Calculated properties

Zn(i) in rutile TiO2 was studied in r2SCAN, where its distance from the Zn atom to its nearest neighbour, O (charge +1) equals 1.88 Å. Within r2SCAN, Zn(Zr) in ZrSiO4 in I41/amd, tetragonal is found to have a distance from the Zn atom to its nearest neighbour, O (charge 0) of 2.00 Å, a displacement of the Zn atom from the lattice site (charge 0) of 0.34 Å, a distance from the Zn atom to its nearest neighbour, O (charge -1) of 2.06 Å and a displacement of the Zn atom from the lattice site (charge -1) of 0.15 Å. Zn(i) in ζ-Nb2O5 was studied in DD-RSH-CAM, where its distance from the Zn atom to its nearest neighbour, O (charge +2) equals 1.96 Å and its distance from the Zn atom to its nearest neighbour, O (charge +1) equals 1.94 Å. Zn(i) in polar orthorhombic ZrO2 was studied in DD-RSH-CAM (remark: this charge state isn't settled), where its distance from the Zn atom to its nearest neighbour, O (charge +2) equals 1.91 Å, its distance from the Zn atom to its nearest neighbour, O (charge 0) equals 1.96 Å, its distance from the Zn atom to its nearest neighbour, O (charge -1) equals 2.00 Å and its distance from the Zn atom to its nearest neighbour, O (charge -2) equals 1.98 Å. Zn(i) in corundum (Al2O3) was studied in DD-RSH-CAM, where its distance from the Zn atom to its nearest neighbour, O (charge +2) equals 1.97 Å, its distance from the Zn atom to its nearest neighbour, O (charge 0) equals 2.06 Å, its distance from the Zn atom to its nearest neighbour, O (charge -2) equals 1.96 Å and its distance from the Zn atom to its nearest neighbour, O (charge -4) equals 1.96 Å. Zn(Zr) in ordered Hf0.5Zr0.5O2 in Cmmm, orthorhombic was studied in HSE06, where its distance from the Zn atom to its nearest neighbour, O (charge +3) equals 1.86 Å, its displacement of the Zn atom from the lattice site (charge +3) equals 1.48 Å, its distance from the Zn atom to its nearest neighbour, O (charge +2) equals 1.88 Å, its displacement of the Zn atom from the lattice site (charge +2) equals 1.20 Å, its distance from the Zn atom to its nearest neighbour, O (charge -2) equals 2.11 Å and its displacement of the Zn atom from the lattice site (charge -2) equals 0.02 Å. Within HSE06, Zn(Ge) in argutite (GeO2) is found to have a distance from the Zn atom to its nearest neighbour, O (charge -1) of 1.95 Å, a displacement of the Zn atom from the lattice site (charge -1) of 0.00 Å, a distance from the Zn atom to its nearest neighbour, O (charge -2) of 2.01 Å and a displacement of the Zn atom from the lattice site (charge -2) of 0.00 Å. Within DD-RSH-CAM, Zn(Ce) in ceria (CeO2) in Fm-3m, cubic is found to have a distance from the Zn atom to its nearest neighbour, O (charge +4) of 1.95 Å, a displacement of the Zn atom from the lattice site (charge +4) of 0.77 Å, a distance from the Zn atom to its nearest neighbour, O (charge +3) of 1.99 Å, a displacement of the Zn atom from the lattice site (charge +3) of 0.67 Å, a distance from the Zn atom to its nearest neighbour, O (charge +2) of 2.00 Å and a displacement of the Zn atom from the lattice site (charge +2) of 0.52 Å. Zn(Li) in ferroelectric LiNbO3 in R3c, rhombohedral was studied in r2SCAN (remark: this charge state isn't settled), where its distance from the Zn atom to its nearest neighbour, O (charge 0) equals 2.00 Å and its displacement of the Zn atom from the lattice site (charge 0) equals 0.05 Å. Within HSE06, interstitial Zn in bixbyite In2O3 in Ia-3 is found to have a distance from the Zn atom to its nearest neighbour, O (charge +2) of 2.10 Å. Within r2SCAN, Zn(Zr) in ordered PbZr0.5Ti0.5O3 in R3m, rhombohedral (remark: this charge state isn't settled) is found to have a distance from the Zn atom to its nearest neighbour, O (charge -1) of 2.03 Å, a displacement of the Zn atom from the lattice site (charge -1) of 0.09 Å, a distance from the Zn atom to its nearest neighbour, O (charge -2) of 1.99 Å and a displacement of the Zn atom from the lattice site (charge -2) of 0.16 Å. Zn(Hf) in zircon-type HfSiO4 was studied in HSE06 (remark: this charge state isn't settled), where its distance from the Zn atom to its nearest neighbour, O (charge +2) equals 1.86 Å, its displacement of the Zn atom from the lattice site (charge +2) equals 0.56 Å, its distance from the Zn atom to its nearest neighbour, O (charge +1) equals 1.87 Å, its displacement of the Zn atom from the lattice site (charge +1) equals 0.40 Å, its distance from the Zn atom to its nearest neighbour, O (charge 0) equals 2.00 Å and its displacement of the Zn atom from the lattice site (charge 0) equals 0.35 Å.